Computed values

RhPt2Zn (space group C2/m, No. 12)
functional: DFT-r2SCAN
theoretical electronic band gap: 0.00 eV

KAg2AsCl6 (space group R-3)
functional: DFT-PBEsol
bulk modulus B: 17 GPa

NaCu3O2 (space group P-3m1)
functional: DFT-PBEsol
minimum optical phonon frequency ω_min at the Γ point (imaginary modes negative): -40.33 cm-1

CaPbTe2 (space group P4/mmm, No. 123)
functional: WC
me*: 0.13 m_0